Calculated properties

* Al1 As3 In7 Sb5 (P3m1): r2SCAN lattice constant a 4.471 Å, lattice constant c 29.49 Å
* Al5 Mn1 Rh6 (Cmmm), (010) surface plane, 6.3 Å film: PBEsol surface energy 2.22 J/m²